First-principles data

crystal  system  functional  remark  result
scission by aqueous HF₂⁻ of the Hf–N bond in a Hf(OH)₃-NH₂ cluster modeling the oxidized surface of hafnium nitride  plus 3 explicit H2O, etchant conc. 1 M, route beginning with attachment of the incoming group to the metal  r²SCAN-D4/SMD//B3LYP-D4  this method missed its lab check; includes the metal's uptake of water; the metal may hold too few waters  relative free energy of the product complex (PC) at 25 °C, with the sum of the isolated reactants set to zero -179.0 kJ mol⁻¹
bare W(110)  reaction HfCl4 → HfCl3* + Cl* at a full inhibitor layer of CF3COOH (bound by CF3COOH → C2OF3* + O* + ½ H2; 3.4 per nm²), less one molecule per cell,, 1.48 nm² cell  rev-vdW-DF2//r²SCAN+rVV10  not checked against measurements  energy of the adsorbed products relative to the separated reactants -1.76 eV
otherwise H-covered Ge(001)-2×1  reaction Si2H6(g) → SiH3* + SiH3* (dissociative adsorption; SiH3 goes to the Ge atom and SiH3 to the Si atom) at the two atoms of one dimer (bare Ge and bare Si), 2.56 nm² cell  r²SCAN+rVV10  not checked against measurements  adsorption energy prior to reaction, negative for binding -0.53 eV; product energy referenced to the separated reactants -2.35 eV
initial complex formed between AlCl₃ and H₂O₂ in the gas phase before protolytic cleavage to Al(OOH)Cl₂ and HCl  singlet state  ωB97X-D3(BJ)  -  Al–Cl distance (bond broken in the reaction) 2.12 Å; MBO of the Al–Cl bond that breaks in the reaction 1.08; H–O distance (bond broken in the reaction) 0.99 Å; MBO of the H–O bond that breaks in the reaction 0.91; Al-O internuclear distance for the bond formed in going from reactants to products 1.96 Å; MBO(Al–O) for the bond formed during the reaction 0.58